DFT results

| formula | symmetry | case | theory | result |
|---|---|---|---|---|
| CsMg3ZnPAs2 | Pmm2, No. 25 | -1.5% biaxial strain in the (010) plane, other dimensions held | SCAN0 | computed direct band gap 2.516 eV; median ħω of optical transitions 5.748 eV |
| Ge2MgS2Te | P-3m1, No. 164 | - | HSE06 hybrid DFT | computed direct band gap 1.619 eV |